DFT results

Formula & Space group & Functional & Remark & Mixing energy relative to Zr$_{2}$VN$_{3}$ and Zr$_{2}$WN$_{3}$ in the Immm structure [meV per atom] \\
\hline
monoclinic Zr$_{4}$VWN$_{6}$ & C2/m, #12 & AM05 & not the ground state; doubtful: it includes the strain energy of another functional's geometry & -11.16 \\